First-principles data

trigonal ordered MoS₁.₅Se₀.₅ [P3m1], shear strain of +3.6% between the [112̄0] and [0001] directions by GFN1-xTB (tight binding) (remark: doubtful: it relaxed to a cell whose proportions differ from the given one's by over 8%; without LO-TO splitting) => highest Γ-point phonon frequency 398 1/cm
tetragonal RhNi₃Al₄ [P4/mmm] by MS2 => calculated band gap Eg 0.0 eV
LiDyPd4 [F-43m], -2.25% biaxial strain in the (001) plane, other dimensions held by PBEsol => calculated band gap Eg 0.0 eV
cubic TiNiAl₂ [Fm3̄m] by EAM (force field) => elastic stiffness c11 33.68 GPa, elastic stiffness c12 81.32 GPa, elastic stiffness c44 32.99 GPa